Calculated properties

Crystal	Space group	Theory	Formation energy per atom [eV atom⁻¹]
CuTi₄	I4/m, #87	MACE-MPA-0 (machine-learned potential)	-0.02
Cl₆CsMg₂Rb	Fm-3m, #225	rev-vdW-DF2	-2.10